Calculated properties

## TaTe₃ (space group P2₁/m), neutral Ta self-interstitial, Ta-rich environment, 32 atoms per supercell
N12 results
remark: doubtful: it includes the strain energy of another functional's geometry
formation energy: 1.31 eV

## Cd2OTe (space group I-42d), neutral O vacancy, 32-atom cell, from the pure elements
HSE06 results
remark: doubtful: it includes the strain energy of another functional's geometry
formation energy: 2.81 eV

## VAgAl₂ (space group P4/mmm), neutral Ag on the vanadium site, pure-element reservoirs, 32-atom supercell
SevenNet-0 (machine-learned potential) results
formation energy: 0.65 eV

## HfTa₂Nb₅N₈ (space group P1), neutral Nb on the Ta site (site 1 of 2), pure-element reservoirs, 32-atom supercell
PBEsol results
formation energy: -0.19 eV

## Y₅ScPt₆ (space group C2/m), neutral vacant Pt site (next to 6 Pt, 1 Sc and 7 Y), pure-element reservoirs, 24-atom supercell
r²SCAN results
formation energy: 2.14 eV

## Ca₂AsI (space group R-3m), neutral I self-interstitial, pure-element reservoirs, 28-atom supercell
SevenNet-l3i5 (machine-learned potential) results
formation energy: 0.67 eV

## CeFeSi (space group P4/nmm), neutral Ce-on-Fe antisite, 24-atom cell, from the pure elements
PET-OMat-S (machine-learned potential) results
formation energy: 3.23 eV

## HgZnS₂ (space group R3m), neutral Hg on the Zn site, pure-element reservoirs, 28-atom supercell
r²SCAN results
formation energy: 1.45 eV

## YSc₃In₂N₆ (space group C2), neutral vacant Sc site (site 3 of 3), pure-element reservoirs, 36-atom supercell
r²SCAN+rVV10 results
remark: doubtful: it includes the strain energy of another functional's geometry
formation energy: 10.01 eV

## TaMoS₂Te₂ (space group Pm), neutral interstitial H atom, pure-element reservoirs, 24-atom supercell
PET-OMAD-S (machine-learned potential) results
remark: doubtful: it includes the strain energy of another functional's geometry
formation energy: -0.26 eV

## PdAu2Sn2 (space group C2/c), neutral Pd interstitial, 30-atom cell, from the pure elements
HSE06 results
remark: doubtful: it includes the strain energy of another functional's geometry
formation energy: -0.11 eV

## Hf₂WTiO₈ (space group C2), neutral vacant O site (next to 1 Hf, 1 Ti and 1 W), pure-element reservoirs, 36-atom supercell
r²SCAN+D3(BJ) results
remark: doubtful: it includes the strain energy of another functional's geometry
formation energy: 5.69 eV

## MnPd6Al (space group P4/mmm), neutral Al-on-Mn antisite, 32-atom cell, from the pure elements
r²SCAN+rVV10 results
remark: doubtful: it includes the strain energy of another functional's geometry
formation energy: -0.83 eV

## CuCd₂GaS₄ (space group Cm), neutral Cd on the Ga site, pure-element reservoirs, 32-atom supercell
r²SCAN results
formation energy: 0.34 eV

## Pt₃TeSSe₄ (space group P3), neutral Pt on the Se site (site 2 of 2), pure-element reservoirs, 27-atom supercell
r²SCAN+rVV10 results
formation energy: 0.87 eV

## Hg₄Se₃Te (space group Pmn2₁), neutral Se on the Te site, pure-element reservoirs, 32-atom supercell
PET-OMat-S (machine-learned potential) results
formation energy: -0.05 eV

## V12AuGa3 (space group Pmmm), neutral V vacancy (site 3 of 5), 32-atom cell, from the pure elements
r²SCAN results
formation energy: 1.98 eV

## Y₃PdAuAgIn₃ (space group P3), neutral In on the Y site, pure-element reservoirs, 27-atom supercell
r²SCAN+D3(BJ)-ATM+SOC results
remark: doubtful: it includes the strain energy of another functional's geometry
formation energy: 1.93 eV

## Ba₂ZnS₃ (space group Pnma), neutral vacant Ba site (10-fold site), pure-element reservoirs, 48-atom supercell
PET-OMat-S (machine-learned potential) results
formation energy: 6.27 eV

## La3Te2S (space group P-3m1), neutral La vacancy (next to 6 Te), 24-atom cell, from the pure elements
r²SCAN results
formation energy: 1.39 eV

## Mg₂Cd₃Zn₃O₈ (space group Pm), neutral Mg self-interstitial, pure-element reservoirs, 32-atom supercell
LDA results
remark: doubtful: it includes the strain energy of another functional's geometry
formation energy: -0.79 eV

## CoPdAu2In (space group P3m1), neutral In-on-Au antisite (11-fold site), 30-atom cell, from the pure elements
HSE06 results
remark: doubtful: it includes the strain energy of another functional's geometry
formation energy: -0.08 eV

## La₃Ru₂Sn₇ (space group P2/m), neutral Sn on the Ru site, pure-element reservoirs, 24-atom supercell
HSE06 results
remark: doubtful: it includes the strain energy of another functional's geometry
formation energy: 2.07 eV

## W₃MoSi₈ (space group P4/mmm), neutral vacant Si site (site 3 of 4), pure-element reservoirs, 48-atom supercell
HSE06 results
remark: doubtful: it includes the strain energy of another functional's geometry
formation energy: 3.09 eV